Simulation summary

HSEsol run on ScPd7Ga2 (I4/mmm, #139), point defect Li_Pd (4-fold site), Li doping level: 7.14% finished: density of states within about 0.4 eV of the Fermi level = 0.203 states/eV per atom